Relaxed structures from a DFT study of the reaction Ge2H5* + H* → GeH2* + GeH4(g) (elimination from an adsorbed fragment; the group's GeH3 leaves with the other site's H, and its Ge atom bonds to that site) at two bonded surface atoms (Ge-Ge2H5 and Ge-H) on otherwise H-covered Si(110)

They can include metastable forms, forms that only their symmetry keeps from distorting, and reference structures, such as a clean host or a free molecule. Many lattices were held, and may come from another functional. Learned potentials proposed many of the starting structures, and made any amorphous part.

A slab (4 Ge, 28 H and 58 Si atoms), relaxed in r2SCAN+rVV10 with the first 24 atoms held:
90
Lattice="11.5311 0 0 0 10.8716 0 0 0 27.5" pbc="T T F"
H 0 0.499 6
H 3.844 0.499 6
H 7.687 0.499 6
H 1.922 3.578 6
H 5.766 3.578 6
H 9.609 3.578 6
H 0 5.934 6
H 3.844 5.934 6
H 7.687 5.934 6
H 1.922 9.014 6
H 5.766 9.014 6
H 9.609 9.014 6
Si 0 1.359 7.217
Si 3.844 1.359 7.217
Si 7.687 1.359 7.217
Si 1.922 2.718 7.217
Si 5.766 2.718 7.217
Si 9.609 2.718 7.217
Si 0 6.795 7.217
Si 3.844 6.795 7.217
Si 7.687 6.795 7.217
Si 1.922 8.154 7.217
Si 5.766 8.154 7.217
Si 9.609 8.154 7.217
Si 0 0 9.126
Si 3.846 0.002 9.128
Si 7.686 0.002 9.129
Si 1.923 4.076 9.127
Si 5.766 4.074 9.137
Si 9.607 4.076 9.126
Si -0.001 5.429 9.124
Si 3.844 5.432 9.126
Si 7.687 5.432 9.126
Si 1.923 9.515 9.125
Si 5.766 9.514 9.127
Si 9.609 9.517 9.125
Si 3.847 1.364 11.044
Si 7.685 1.362 11.048
Si 11.529 1.366 11.039
Si 1.922 2.718 11.046
Si 9.606 2.72 11.044
Si 3.843 6.792 11.04
Si 7.691 6.794 11.04
Si 11.529 6.786 11.037
Si 1.917 8.144 11.032
Si 5.767 8.146 11.039
Si 9.614 8.149 11.034
Si 5.767 2.727 11.073
Si 1.911 9.512 12.937
Si 9.619 9.509 12.946
Si 3.843 10.843 12.931
Si 7.693 10.852 12.949
Si 0 0.007 12.951
Si 1.919 4.078 12.965
Si 5.771 4.106 12.993
Si 9.609 4.075 12.965
Si 3.837 5.443 12.966
Si 7.697 5.448 12.967
Si 11.529 5.437 12.962
Si 5.768 9.497 12.959
Ge 3.821 1.331 14.879
Si 7.722 1.324 14.862
Si 11.529 1.363 14.869
Si 1.897 2.721 14.879
Ge 5.803 2.721 14.946
Si 9.612 2.698 14.868
Si 3.818 6.826 14.86
Si 7.697 6.819 14.873
Si 11.528 6.811 14.867
Si 5.76 8.14 14.879
Si 1.905 8.168 14.854
Si 9.615 8.16 14.864
H 3.802 0.415 16.117
H 7.729 0.458 16.081
H 11.529 0.483 16.077
H 1.906 3.594 16.091
H 9.61 3.566 16.084
H 0.003 5.944 16.085
H 7.731 5.945 16.084
H 3.759 5.957 16.071
H 1.905 9.046 16.064
H 5.756 9.026 16.084
H 9.621 9.04 16.073
Ge 5.936 3.664 17.185
H 5.437 5.103 17.309
H 7.413 3.654 17.599
H 3.219 2.244 18.322
H 5.216 0.795 18.553
Ge 4.704 2.228 18.674
H 4.87 2.69 20.122

A slab (4 Ge, 28 H and 58 Si atoms), relaxed in r2SCAN+rVV10 with the first 24 atoms held:
90
Lattice="11.5311 0 0 0 10.8716 0 0 0 27.5" pbc="T T F"
H 0 0.499 6
H 3.844 0.499 6
H 7.687 0.499 6
H 1.922 3.578 6
H 5.766 3.578 6
H 9.609 3.578 6
H 0 5.934 6
H 3.844 5.934 6
H 7.687 5.934 6
H 1.922 9.014 6
H 5.766 9.014 6
H 9.609 9.014 6
Si 0 1.359 7.217
Si 3.844 1.359 7.217
Si 7.687 1.359 7.217
Si 1.922 2.718 7.217
Si 5.766 2.718 7.217
Si 9.609 2.718 7.217
Si 0 6.795 7.217
Si 3.844 6.795 7.217
Si 7.687 6.795 7.217
Si 1.922 8.154 7.217
Si 5.766 8.154 7.217
Si 9.609 8.154 7.217
Si 0.003 -0.001 9.126
Si 3.842 0.006 9.14
Si 1.92 4.069 9.134
Si 5.764 4.077 9.123
Si 9.612 4.079 9.127
Si 0.005 5.436 9.131
Si 3.84 5.433 9.126
Si 7.687 5.432 9.119
Si 1.925 9.518 9.125
Si 5.761 9.519 9.127
Si 9.614 9.518 9.127
Si 7.688 10.869 9.128
Si 5.753 2.698 11.026
Si 9.61 2.705 11.034
Si 0.017 6.803 11.047
Si 3.84 6.81 11.03
Si 7.689 6.826 11.008
Si 9.623 8.155 11.043
Si 3.837 1.338 11.084
Si 7.686 1.349 11.051
Si 11.526 1.343 11.051
Si 1.921 2.705 11.052
Si 1.93 8.179 11.053
Si 5.758 8.172 11.054
Si 5.757 4.108 12.896
Si 9.626 4.074 12.939
Si 3.822 5.438 12.931
Si 7.693 5.412 12.872
Si 1.927 4.045 12.978
Si 0.018 5.425 12.95
Si 5.73 9.539 12.976
Si 9.599 9.479 12.986
Si 1.95 9.556 12.968
Si 7.688 10.849 12.971
Si 11.527 10.859 12.982
Si 3.85 0.095 13.092
Ge 5.762 2.704 14.823
Si 9.66 2.709 14.844
Si 3.785 6.801 14.839
Si 7.617 6.774 14.755
Si 0.054 1.386 14.866
Si 7.746 1.374 14.852
Si 2.007 2.685 14.891
Si 0.004 6.774 14.87
Si 5.713 8.13 14.868
Si 9.585 8.069 14.905
Si 1.888 8.169 14.856
Ge 3.845 1.167 15.317
H 7.437 5.664 15.911
H 3.745 5.925 16.048
H 7.71 0.536 16.091
H 11.528 0.513 16.081
H 1.856 3.619 16.056
H 9.645 3.596 16.05
H 0.039 5.907 16.087
H 5.785 8.937 16.122
H 9.531 8.922 16.13
H 1.901 9.003 16.095
Ge 6.405 4.234 16.642
H 5.507 5.225 17.394
H 7.592 3.889 17.557
H 5.349 2.667 17.738
H 3.07 2.288 18.652
Ge 4.546 2.051 18.913
H 4.891 0.574 18.987
H 5 2.781 20.172

A slab (4 Ge, 28 H and 58 Si atoms), relaxed in r2SCAN+rVV10 with the first 24 atoms held:
90
Lattice="11.5311 0 0 0 10.8716 0 0 0 27.5" pbc="T T F"
H 0 0.499 6
H 3.844 0.499 6
H 7.687 0.499 6
H 1.922 3.578 6
H 5.766 3.578 6
H 9.609 3.578 6
H 0 5.934 6
H 3.844 5.934 6
H 7.687 5.934 6
H 1.922 9.014 6
H 5.766 9.014 6
H 9.609 9.014 6
Si 0 1.359 7.217
Si 3.844 1.359 7.217
Si 7.687 1.359 7.217
Si 1.922 2.718 7.217
Si 5.766 2.718 7.217
Si 9.609 2.718 7.217
Si 0 6.795 7.217
Si 3.844 6.795 7.217
Si 7.687 6.795 7.217
Si 1.922 8.154 7.217
Si 5.766 8.154 7.217
Si 9.609 8.154 7.217
Si 0.002 -0.001 9.126
Si 3.842 0.006 9.14
Si 1.92 4.069 9.134
Si 5.763 4.077 9.123
Si 9.612 4.078 9.127
Si 0.005 5.436 9.131
Si 3.84 5.433 9.125
Si 7.687 5.432 9.118
Si 1.925 9.518 9.125
Si 5.761 9.519 9.126
Si 9.614 9.518 9.127
Si 7.687 10.868 9.128
Si 5.753 2.697 11.025
Si 9.61 2.704 11.033
Si 0.017 6.803 11.047
Si 3.839 6.81 11.029
Si 7.69 6.826 11.006
Si 9.624 8.155 11.043
Si 3.837 1.337 11.084
Si 7.686 1.348 11.051
Si 11.525 1.342 11.053
Si 1.921 2.703 11.052
Si 1.93 8.18 11.053
Si 5.758 8.172 11.053
Si 5.756 4.108 12.893
Si 9.625 4.073 12.938
Si 0.017 5.424 12.949
Si 3.821 5.438 12.93
Si 7.693 5.413 12.87
Si 1.926 4.045 12.977
Si 5.729 9.538 12.976
Si 9.599 9.479 12.987
Si 1.95 9.555 12.969
Si 7.687 10.848 12.972
Si 11.526 10.858 12.984
Si 3.849 0.094 13.092
Ge 5.758 2.703 14.818
Si 9.657 2.71 14.844
Si 3.785 6.8 14.84
Si 7.618 6.773 14.754
Si 0.052 1.387 14.867
Si 7.743 1.375 14.853
Si 2.005 2.686 14.891
Si 0.004 6.771 14.869
Si 5.714 8.129 14.867
Si 9.586 8.067 14.905
Si 1.888 8.167 14.856
Ge 3.842 1.167 15.317
H 7.448 5.668 15.909
H 9.643 3.597 16.049
H 3.745 5.925 16.049
H 7.705 0.538 16.093
H 11.528 0.517 16.084
H 1.853 3.62 16.055
H 0.041 5.905 16.086
H 5.789 8.938 16.121
H 9.529 8.919 16.131
H 1.9 9 16.096
Ge 6.403 4.234 16.639
H 5.517 5.239 17.387
H 7.589 3.887 17.554
H 5.301 2.724 17.718
H 5.264 0.501 18.827
Ge 4.745 1.923 18.926
H 3.23 1.993 18.868
H 5.275 2.614 20.178

A slab (4 Ge, 28 H and 58 Si atoms), relaxed in r2SCAN+rVV10 with the first 24 atoms held:
90
Lattice="11.5311 0 0 0 10.8716 0 0 0 27.5" pbc="T T F"
H 0 0.499 6
H 3.844 0.499 6
H 7.687 0.499 6
H 1.922 3.578 6
H 5.766 3.578 6
H 9.609 3.578 6
H 0 5.934 6
H 3.844 5.934 6
H 7.687 5.934 6
H 1.922 9.014 6
H 5.766 9.014 6
H 9.609 9.014 6
Si 0 1.359 7.217
Si 3.844 1.359 7.217
Si 7.687 1.359 7.217
Si 1.922 2.718 7.217
Si 5.766 2.718 7.217
Si 9.609 2.718 7.217
Si 0 6.795 7.217
Si 3.844 6.795 7.217
Si 7.687 6.795 7.217
Si 1.922 8.154 7.217
Si 5.766 8.154 7.217
Si 9.609 8.154 7.217
Si 0.001 0.002 9.124
Si 3.846 0.011 9.147
Si 7.682 0.006 9.125
Si 1.927 4.07 9.125
Si 5.763 4.068 9.142
Si 9.609 4.074 9.125
Si 0.002 5.423 9.12
Si 3.844 5.429 9.124
Si 7.687 5.427 9.125
Si 1.923 9.521 9.124
Si 5.763 9.52 9.124
Si 9.608 9.525 9.119
Si 0.002 1.358 11.04
Si 7.685 1.364 11.043
Si 1.926 2.712 11.043
Si 9.61 2.716 11.043
Si 3.838 6.803 11.028
Si 7.698 6.807 11.025
Si 11.521 6.788 11.024
Si 1.907 8.141 11.023
Si 5.767 8.146 11.027
Si 9.618 8.157 11.021
Si 3.847 1.349 11.1
Si 5.764 2.729 11.09
Si 1.904 4.104 12.928
Si 11.514 5.449 12.95
Si 9.63 9.494 12.947
Si 7.708 10.835 12.925
Si 9.602 4.078 12.958
Si 5.769 4.183 12.962
Si 3.818 5.473 12.959
Si 7.712 5.48 12.954
Si 1.899 9.467 12.954
Si 5.789 9.475 12.958
Si 3.839 10.769 12.976
Si 0.007 10.87 12.955
Si 7.701 1.316 14.814
Ge 5.795 2.716 14.806
Si 1.899 2.751 14.82
Ge 3.77 1.302 14.878
Si 11.529 1.388 14.851
Si 9.589 2.694 14.857
Si 3.84 6.813 14.885
Si 7.707 6.811 14.884
Si 11.526 6.791 14.877
Si 1.909 8.138 14.887
Si 5.777 8.134 14.883
Si 9.623 8.155 14.877
H 7.669 0.461 16.039
H 1.924 3.629 16.028
H 0.018 0.508 16.058
H 9.554 3.552 16.08
H 3.845 5.913 16.079
H 7.72 5.915 16.081
H 11.513 5.901 16.079
H 1.895 9.04 16.08
H 5.776 9.035 16.076
H 9.636 9.045 16.078
Ge 4.824 2.091 16.924
H 3.862 2.964 17.729
H 5.738 1.228 17.795
H 0.154 3.003 17.864
H 1.694 1.073 18.163
Ge 0.53 1.843 18.776
H 10.863 0.916 18.933
H 0.942 2.386 20.139

A slab (3 Ge, 24 H and 58 Si atoms), relaxed in r2SCAN+rVV10 with the first 24 atoms held:
85
Lattice="11.5311 0 0 0 10.8716 0 0 0 27.5" pbc="T T F"
H 0 0.499 6
H 3.844 0.499 6
H 7.687 0.499 6
H 1.922 3.578 6
H 5.766 3.578 6
H 9.609 3.578 6
H 0 5.934 6
H 3.844 5.934 6
H 7.687 5.934 6
H 1.922 9.014 6
H 5.766 9.014 6
H 9.609 9.014 6
Si 0 1.359 7.217
Si 3.844 1.359 7.217
Si 7.687 1.359 7.217
Si 1.922 2.718 7.217
Si 5.766 2.718 7.217
Si 9.609 2.718 7.217
Si 0 6.795 7.217
Si 3.844 6.795 7.217
Si 7.687 6.795 7.217
Si 1.922 8.154 7.217
Si 5.766 8.154 7.217
Si 9.609 8.154 7.217
Si 0.001 0.004 9.125
Si 3.846 0.011 9.145
Si 7.682 0.006 9.125
Si 1.927 4.07 9.126
Si 5.763 4.067 9.144
Si 9.607 4.072 9.125
Si 0 5.42 9.118
Si 3.845 5.429 9.125
Si 7.687 5.427 9.125
Si 1.923 9.521 9.125
Si 5.763 9.52 9.124
Si 9.609 9.527 9.118
Si 0.001 1.359 11.045
Si 7.684 1.363 11.044
Si 1.925 2.713 11.046
Si 9.608 2.716 11.045
Si 3.84 6.803 11.029
Si 7.701 6.81 11.022
Si 11.52 6.787 11.019
Si 1.907 8.138 11.022
Si 5.769 8.147 11.029
Si 9.62 8.16 11.02
Si 3.846 1.348 11.097
Si 5.763 2.729 11.094
Si 1.904 4.108 12.931
Si 11.513 5.451 12.946
Si 9.626 9.497 12.947
Si 7.705 10.842 12.931
Si 9.601 4.08 12.959
Si 5.771 4.182 12.968
Si 3.82 5.473 12.959
Si 7.711 5.483 12.952
Si 1.897 9.465 12.952
Si 5.79 9.475 12.96
Si 3.838 10.765 12.969
Si 0.007 10.869 12.961
Ge 3.795 1.328 14.844
Si 7.707 1.327 14.821
Ge 5.813 2.748 14.842
Si 1.902 2.753 14.822
Si 0.007 1.384 14.858
Si 9.601 2.696 14.857
Si 3.836 6.812 14.884
Si 7.702 6.811 14.884
Si 11.521 6.793 14.873
Si 1.906 8.136 14.884
Si 5.772 8.134 14.884
Si 9.617 8.156 14.874
H 7.684 0.468 16.043
H 1.924 3.614 16.043
H 0.032 0.527 16.082
H 9.574 3.552 16.082
H 3.841 5.912 16.078
H 7.713 5.907 16.075
H 11.506 5.902 16.073
H 1.894 9.039 16.076
H 5.768 9.034 16.079
H 9.632 9.047 16.074
Ge 4.805 2.044 16.931
H 5.747 1.193 17.783
H 3.855 2.907 17.761

A slab (4 Ge, 28 H and 58 Si atoms), relaxed in r2SCAN+rVV10 with the first 24 atoms held:
90
Lattice="11.5311 0 0 0 10.8716 0 0 0 27.5" pbc="T T F"
H 0 0.499 6
H 3.844 0.499 6
H 7.687 0.499 6
H 1.922 3.578 6
H 5.766 3.578 6
H 9.609 3.578 6
H 0 5.934 6
H 3.844 5.934 6
H 7.687 5.934 6
H 1.922 9.014 6
H 5.766 9.014 6
H 9.609 9.014 6
Si 0 1.359 7.217
Si 3.844 1.359 7.217
Si 7.687 1.359 7.217
Si 1.922 2.718 7.217
Si 5.766 2.718 7.217
Si 9.609 2.718 7.217
Si 0 6.795 7.217
Si 3.844 6.795 7.217
Si 7.687 6.795 7.217
Si 1.922 8.154 7.217
Si 5.766 8.154 7.217
Si 9.609 8.154 7.217
Si 0 0 9.127
Si 3.845 0.002 9.128
Si 7.686 0.002 9.129
Si 1.923 4.076 9.129
Si 5.766 4.074 9.137
Si 9.608 4.077 9.125
Si 0 5.429 9.124
Si 3.845 5.432 9.126
Si 7.687 5.433 9.126
Si 1.923 9.515 9.126
Si 5.765 9.515 9.127
Si 9.609 9.516 9.126
Si 3.847 1.362 11.046
Si 7.685 1.362 11.048
Si 11.529 1.365 11.04
Si 1.923 2.718 11.048
Si 9.607 2.72 11.043
Si 0 6.788 11.038
Si 3.843 6.793 11.04
Si 7.691 6.796 11.038
Si 1.918 8.146 11.035
Si 5.766 8.148 11.041
Si 9.615 8.149 11.036
Si 5.766 2.726 11.072
Si 1.913 9.514 12.942
Si 9.619 9.509 12.949
Si 3.843 10.849 12.941
Si 0.001 0.007 12.954
Si 1.92 4.079 12.967
Si 5.77 4.106 12.992
Si 9.609 4.077 12.961
Si 3.838 5.444 12.966
Si 7.695 5.448 12.962
Si 11.529 5.437 12.961
Si 5.767 9.5 12.961
Si 7.693 10.854 12.95
Ge 3.822 1.341 14.891
Si 7.722 1.329 14.861
Si 11.528 1.366 14.869
Si 1.894 2.725 14.884
Si 9.613 2.702 14.863
Si 3.821 6.824 14.862
Si 7.696 6.819 14.867
Si 11.528 6.81 14.867
Si 5.76 8.141 14.878
Si 1.906 8.166 14.857
Si 9.615 8.158 14.866
Ge 5.806 2.729 14.954
H 3.805 0.426 16.13
H 7.736 0.465 16.081
H 11.524 0.491 16.08
H 1.894 3.596 16.098
H 9.615 3.573 16.077
H 0.004 5.942 16.084
H 7.723 5.943 16.078
H 3.769 5.954 16.073
H 1.904 9.041 16.069
H 5.762 9.022 16.086
H 9.62 9.036 16.075
Ge 5.988 3.673 17.19
H 5.39 5.069 17.359
H 7.478 3.763 17.54
H 5.45 0.724 18.488
H 3.423 2.15 18.539
Ge 4.938 2.143 18.728
H 5.254 2.541 20.169

A slab (4 Ge, 28 H and 58 Si atoms), relaxed in r2SCAN+rVV10 with the first 24 atoms held:
90
Lattice="11.5311 0 0 0 10.8716 0 0 0 27.5" pbc="T T F"
H 0 0.499 6
H 3.844 0.499 6
H 7.687 0.499 6
H 1.922 3.578 6
H 5.766 3.578 6
H 9.609 3.578 6
H 0 5.934 6
H 3.844 5.934 6
H 7.687 5.934 6
H 1.922 9.014 6
H 5.766 9.014 6
H 9.609 9.014 6
Si 0 1.359 7.217
Si 3.844 1.359 7.217
Si 7.687 1.359 7.217
Si 1.922 2.718 7.217
Si 5.766 2.718 7.217
Si 9.609 2.718 7.217
Si 0 6.795 7.217
Si 3.844 6.795 7.217
Si 7.687 6.795 7.217
Si 1.922 8.154 7.217
Si 5.766 8.154 7.217
Si 9.609 8.154 7.217
Si 0.001 0 9.127
Si 3.845 0.002 9.128
Si 7.686 0.002 9.129
Si 1.924 4.077 9.128
Si 5.766 4.075 9.136
Si 9.608 4.078 9.125
Si 0.001 5.43 9.124
Si 3.845 5.433 9.126
Si 7.687 5.433 9.125
Si 1.923 9.515 9.126
Si 5.766 9.514 9.128
Si 9.609 9.516 9.125
Si -0.001 1.368 11.038
Si 3.849 1.364 11.044
Si 7.685 1.362 11.047
Si 1.924 2.72 11.048
Si 9.607 2.72 11.042
Si 0.001 6.789 11.037
Si 3.845 6.792 11.042
Si 7.69 6.796 11.038
Si 1.921 8.147 11.036
Si 5.767 8.15 11.043
Si 9.615 8.149 11.036
Si 5.767 2.727 11.07
Si 1.915 9.521 12.939
Si 9.621 9.514 12.945
Si 3.849 10.855 12.94
Si 0.002 0.012 12.951
Si 1.92 4.079 12.968
Si 5.77 4.099 12.995
Si 9.61 4.078 12.96
Si -0.001 5.439 12.961
Si 3.838 5.441 12.968
Si 7.695 5.446 12.96
Si 5.769 9.498 12.967
Si 7.693 10.856 12.95
Ge 3.806 1.325 14.908
Si 7.741 1.31 14.875
Si -0.001 1.367 14.869
Si 1.894 2.729 14.887
Si 9.616 2.703 14.862
Si 3.813 6.827 14.861
Si 7.702 6.823 14.859
Si 11.529 6.814 14.864
Si 5.759 8.137 14.888
Si 1.904 8.175 14.853
Si 9.618 8.166 14.861
Ge 5.809 2.689 14.952
H 3.778 0.388 16.124
H 7.774 0.431 16.08
H 11.525 0.492 16.08
H 1.895 3.6 16.1
H 9.615 3.572 16.077
H 0.005 5.949 16.083
H 7.756 5.944 16.067
H 3.736 5.957 16.071
H 1.904 9.046 16.066
H 5.764 9.017 16.096
H 9.619 9.039 16.073
Ge 6.05 3.81 17.108
H 5.518 5.248 17.145
H 7.482 3.814 17.636
H 5.072 3.406 18.39
Ge 5.334 1.623 18.514
H 3.77 1.753 18.612
H 5.638 2.107 19.979

A slab (4 Ge, 28 H and 58 Si atoms), relaxed in r2SCAN+rVV10 with the first 24 atoms held:
90
Lattice="11.5311 0 0 0 10.8716 0 0 0 27.5" pbc="T T F"
H 0 0.499 6
H 3.844 0.499 6
H 7.687 0.499 6
H 1.922 3.578 6
H 5.766 3.578 6
H 9.609 3.578 6
H 0 5.934 6
H 3.844 5.934 6
H 7.687 5.934 6
H 1.922 9.014 6
H 5.766 9.014 6
H 9.609 9.014 6
Si 0 1.359 7.217
Si 3.844 1.359 7.217
Si 7.687 1.359 7.217
Si 1.922 2.718 7.217
Si 5.766 2.718 7.217
Si 9.609 2.718 7.217
Si 0 6.795 7.217
Si 3.844 6.795 7.217
Si 7.687 6.795 7.217
Si 1.922 8.154 7.217
Si 5.766 8.154 7.217
Si 9.609 8.154 7.217
Si 0 -0.001 9.127
Si 3.844 0.001 9.127
Si 7.685 0 9.127
Si 1.921 4.076 9.128
Si 5.764 4.075 9.136
Si 9.608 4.075 9.126
Si 3.842 5.432 9.127
Si 7.687 5.431 9.125
Si 11.529 5.43 9.124
Si 1.921 9.514 9.127
Si 5.764 9.515 9.126
Si 9.609 9.517 9.125
Si 0 1.36 11.043
Si 3.843 1.36 11.046
Si 7.686 1.363 11.043
Si 1.921 2.718 11.047
Si 9.609 2.717 11.043
Si 3.841 6.794 11.042
Si 7.691 6.795 11.036
Si 11.524 6.785 11.04
Si 1.912 8.141 11.036
Si 5.767 8.146 11.037
Si 9.611 8.151 11.036
Si 5.765 2.721 11.066
Si 3.836 10.828 12.928
Si 7.692 10.865 12.949
Si 0 0.002 12.96
Si 1.916 4.077 12.966
Si 5.767 4.112 12.977
Si 9.606 4.069 12.966
Si 3.834 5.444 12.968
Si 7.699 5.447 12.961
Si 11.525 5.434 12.964
Si 1.908 9.494 12.951
Si 5.773 9.502 12.953
Si 9.615 9.512 12.95
Ge 3.803 1.313 14.875
Si 7.721 1.326 14.875
Si 11.517 1.363 14.876
Si 1.887 2.716 14.878
Ge 5.786 2.7 14.908
Si 9.605 2.706 14.88
Si 0 6.803 14.873
Si 3.847 6.818 14.87
Si 7.707 6.822 14.862
Si 1.918 8.146 14.873
Si 5.776 8.149 14.871
Si 9.623 8.163 14.869
H 3.812 0.427 16.135
H 7.704 0.435 16.072
H 11.522 0.488 16.087
H 1.896 3.586 16.092
H 9.6 3.586 16.085
H 3.846 5.941 16.082
H 7.728 5.947 16.071
H 11.527 5.933 16.088
H 1.912 9.028 16.078
H 5.775 9.029 16.079
H 9.616 9.039 16.08
Ge 5.639 3.603 17.155
H 4.195 3.864 17.589
H 6.538 4.747 17.587
H 5.791 2.092 17.875
H 8.134 2.428 18.055
Ge 7.054 1.725 18.981
H 6.785 3.043 19.812

A slab (4 Ge, 28 H and 58 Si atoms), relaxed in r2SCAN+rVV10 with the first 24 atoms held:
90
Lattice="11.5311 0 0 0 10.8716 0 0 0 27.5" pbc="T T F"
H 0 0.499 6
H 3.844 0.499 6
H 7.687 0.499 6
H 1.922 3.578 6
H 5.766 3.578 6
H 9.609 3.578 6
H 0 5.934 6
H 3.844 5.934 6
H 7.687 5.934 6
H 1.922 9.014 6
H 5.766 9.014 6
H 9.609 9.014 6
Si 0 1.359 7.217
Si 3.844 1.359 7.217
Si 7.687 1.359 7.217
Si 1.922 2.718 7.217
Si 5.766 2.718 7.217
Si 9.609 2.718 7.217
Si 0 6.795 7.217
Si 3.844 6.795 7.217
Si 7.687 6.795 7.217
Si 1.922 8.154 7.217
Si 5.766 8.154 7.217
Si 9.609 8.154 7.217
Si 0.003 -0.001 9.127
Si 3.842 0.007 9.14
Si 1.921 4.068 9.135
Si 5.763 4.077 9.125
Si 9.613 4.079 9.126
Si 0.006 5.437 9.131
Si 3.84 5.433 9.126
Si 7.687 5.431 9.117
Si 1.926 9.517 9.125
Si 5.76 9.519 9.126
Si 9.614 9.518 9.127
Si 7.687 10.868 9.127
Si 7.686 1.349 11.049
Si 5.753 2.697 11.028
Si 9.611 2.703 11.032
Si 0.018 6.804 11.047
Si 3.841 6.808 11.032
Si 7.689 6.826 11.005
Si 9.624 8.155 11.044
Si 3.838 1.336 11.085
Si 11.528 1.342 11.053
Si 1.923 2.703 11.053
Si 1.932 8.181 11.056
Si 5.758 8.172 11.054
Si 5.754 4.095 12.907
Si 9.629 4.073 12.935
Si 0.021 5.423 12.947
Si 3.824 5.435 12.932
Si 7.69 5.404 12.864
Si 1.929 4.042 12.981
Si 5.731 9.538 12.976
Si 9.599 9.482 12.984
Si 1.953 9.558 12.971
Si 7.686 10.852 12.969
Si 11.529 10.86 12.986
Si 3.853 0.099 13.096
Si 7.622 6.78 14.732
Si 7.748 1.376 14.85
Si 9.66 2.711 14.841
Si 3.782 6.8 14.841
Si 0.054 1.388 14.869
Si 2.01 2.683 14.897
Ge 5.763 2.708 14.853
Si 0.006 6.77 14.866
Si 5.713 8.128 14.871
Si 9.59 8.069 14.902
Si 1.887 8.169 14.856
Ge 3.84 1.156 15.335
H 7.454 5.64 15.89
H 9.641 3.6 16.045
H 7.733 0.521 16.077
H 11.524 0.518 16.086
H 1.852 3.619 16.059
H 0.041 5.906 16.085
H 3.736 5.927 16.05
H 5.802 8.935 16.124
H 9.525 8.916 16.13
H 1.895 8.997 16.1
Ge 6.43 4.292 16.614
H 5.525 5.292 17.342
H 7.563 3.904 17.58
H 5.008 2.843 17.984
H 6.257 0.705 18.148
Ge 5.286 1.618 18.877
H 3.969 0.921 19.165
H 5.913 2.133 20.168

A slab (3 Ge, 24 H and 58 Si atoms), relaxed in r2SCAN+rVV10 with the first 24 atoms held:
85
Lattice="11.5311 0 0 0 10.8716 0 0 0 27.5" pbc="T T F"
H 0 0.499 6
H 3.844 0.499 6
H 7.687 0.499 6
H 1.922 3.578 6
H 5.766 3.578 6
H 9.609 3.578 6
H 0 5.934 6
H 3.844 5.934 6
H 7.687 5.934 6
H 1.922 9.014 6
H 5.766 9.014 6
H 9.609 9.014 6
Si 0 1.359 7.217
Si 3.844 1.359 7.217
Si 7.687 1.359 7.217
Si 1.922 2.718 7.217
Si 5.766 2.718 7.217
Si 9.609 2.718 7.217
Si 0 6.795 7.217
Si 3.844 6.795 7.217
Si 7.687 6.795 7.217
Si 1.922 8.154 7.217
Si 5.766 8.154 7.217
Si 9.609 8.154 7.217
Si 3.841 0.006 9.139
Si 1.92 4.067 9.135
Si 5.762 4.075 9.125
Si 9.612 4.079 9.127
Si 0.006 5.437 9.131
Si 3.84 5.432 9.125
Si 7.685 5.428 9.116
Si 1.925 9.517 9.125
Si 5.759 9.519 9.125
Si 9.613 9.517 9.127
Si 0.003 10.87 9.126
Si 7.687 10.867 9.127
Si 7.685 1.348 11.049
Si 5.751 2.695 11.029
Si 9.609 2.702 11.031
Si 0.019 6.803 11.047
Si 3.838 6.805 11.031
Si 7.684 6.826 11.002
Si 9.622 8.151 11.043
Si 3.837 1.334 11.085
Si 11.525 1.34 11.052
Si 1.921 2.702 11.054
Si 1.933 8.181 11.056
Si 5.753 8.172 11.052
Si 5.748 4.086 12.912
Si 9.626 4.07 12.936
Si 0.018 5.42 12.946
Si 3.822 5.431 12.932
Si 7.684 5.396 12.859
Si 1.926 4.039 12.983
Si 5.726 9.546 12.967
Si 9.596 9.481 12.981
Si 1.955 9.56 12.971
Si 7.685 10.852 12.972
Si 11.527 10.856 12.983
Si 3.851 0.11 13.104
Si 7.615 6.804 14.7
Si 9.656 2.704 14.84
Si 3.781 6.799 14.837
Si 0.051 1.383 14.865
Si 7.74 1.373 14.856
Si 2.006 2.678 14.897
Ge 5.761 2.713 14.874
Si 0.006 6.768 14.866
Si 5.704 8.138 14.861
Si 9.592 8.069 14.903
Si 1.887 8.17 14.856
Ge 3.831 1.148 15.361
H 7.414 5.628 15.875
H 9.645 3.595 16.042
H 7.723 0.522 16.086
H 11.519 0.511 16.079
H 1.837 3.615 16.056
H 0.04 5.906 16.085
H 3.749 5.932 16.051
H 5.804 8.943 16.114
H 9.515 8.915 16.13
H 1.898 8.996 16.1
Ge 6.476 4.316 16.587
H 5.522 5.225 17.37
H 7.6 3.894 17.546
